AgCu4S4 [No. 164] by DFT-r2SCAN → density of electronic states g(E) within roughly 0.2 eV on either side of the Fermi level 0.239 states/eV per atom
Co5Al6 [No. 71], [100] axis strained uniaxially by +1.6% by MEAM (force field) → volume per atom 12.6 Å^3/atom